Crystal & Symmetry & Theory & Volume [Å³ per atom] \\
\hline
Hf2Zr3C2N3 & Immm & PET-OMAD-S (machine-learned potential) & 12.0 \\
MgZn & Amm2 & PET-MAD-S 1.6 (machine-learned potential) & 18.0 \\